Calculated properties

- F occupying the oxygen site in amorphous 2:3:1 In-Ga-Zn oxide, at an O site with original bond lengths of 1.84 and 1.85 Å (Ga–O) and 2.16 Å (In–O), E_F at the CBM, relative to ½F₂ and ½O₂: r²SCAN (remark: a learned potential made the glass; not checked against measurements; one site in one model) E^f (q = +1) -0.28 eV
- SiH₃ adsorbed on the (111) face of rhodium with an existing adlayer of 1.3 acac/nm², 1.57 nm² cell, acac: acetylacetonate: rev-vdW-DF2 (remark: this method missed its lab check on clean surfaces; a bond is so stretched that an adsorbate may be little more than its pieces; an adsorbed state may be short-lived) reaction energy of formation from gaseous SiH₄ and gaseous H₂ -2.18 eV
- F on O's site in amorphous InGaZnO4, at an O site originally bonded to Ga at 1.93 Å, Zn at 1.95 Å, Ga at 1.97 Å, Fermi level at the conduction band minimum, against ½F2 and ½O2: HSE (remark: a learned potential made the glass; not checked against measurements; one site in one model; includes a lasting rearrangement of the glass) E^f (q = -1) 0.32 eV
- atomic Si adsorbed on Si-terminated TiSi(210) (axes b < c < a): r2SCAN+rVV10//rev-vdW-DF2 (remark: the same calculation in rev-vdW-DF2 missed its lab check) reaction energy of formation from gaseous SiH₄ and gaseous H₂ 0.13 eV
- O vacancy near the interface of a HfO₂ and SiO₂ bilayer on Si(001), HfO₂ outermost, 0.5 Å into the amorphous SiO2 from interface 2, the first interface of SiO2 with HfO2, at a site bonded to 2 Hf + 1 Si, Fermi level at the VBM of Si, against O2 molecules: r²SCAN (remark: one site in one model; not checked against measurements) defect formation energy E_f for q = 0 5.78 eV
- absorbed moisture (a single H2O, molecular or as two -OH groups) in amorphous indium-gallium-zinc oxide with a metal atom ratio of 2:1:3, at a site beside a void where it rests at charge 0 as two hydroxyls, with O bonded to Zn at 2.16 Å, In at 2.19 Å, Zn at 2.29 Å, and O bonded to Zn at 2.02 Å, Zn at 2.16 Å, In at 2.16 Å, Fermi level at the conduction band minimum, against water vapour: HISS (remark: a learned potential made the glass; not checked against measurements, and a related check on crystals missed; without dispersion; one site in one model) E^f (q = 0) -1.73 eV
- CH₂C(C)C(C)CH₂ adsorbed on the Ru(101̄5) surface: optB88-vdW//rev-vdW-DF2 (remark: the same calculation in rev-vdW-DF2 missed its lab check) reaction energy of formation from gaseous CH₄ and gaseous H₂ 4.98 eV
- CCHCHCH(O)CC adsorbed on the Mo(321) surface: optB88-vdW//rev-vdW-DF2 (remark: the same calculation in rev-vdW-DF2 missed its lab check) formation energy taking CH₄(g), H₂O(g) and H₂(g) as reference states 4.62 eV
- adsorbed H atom on N-precovered Ir(211), N precoverage 3.7 × 10¹⁴ cm⁻², supercell area of 1.09 nm²: r2SCAN+rVV10//rev-vdW-DF2 (remark: the same calculation in rev-vdW-DF2 missed its lab check on clean surfaces) formation energy referenced to gas-phase H₂ -0.56 eV, adsorption energy difference from the bare surface (positive if weaker) 0.35 eV
- CH₃N(CH₃)CHCN(CH₃)CH₃ adsorbed on the Co(0001) surface: optB88-vdW//rev-vdW-DF2 (remark: the same calculation in rev-vdW-DF2 missed its lab check) formation energy taking CH₄(g), NH₃(g) and H₂(g) as reference states 5.05 eV
- Cl_i defect in amorphous In-Ga-Zn oxide, cation ratio In:Ga:Zn = 2:2:1, averaged over sites, E_F = CBM, ½Cl₂ reference: r²SCAN (remark: a learned potential made the glass; not checked against measurements) E^f (q = -1) -0.67 eV
- AlHCp adsorbed on Al/Ir-terminated IrAl(110): optB88-vdW//rev-vdW-DF2 (remark: the same calculation in rev-vdW-DF2 missed its lab check) formation energy relative to Al(s), CH₄(g) and H₂(g) 3.27 eV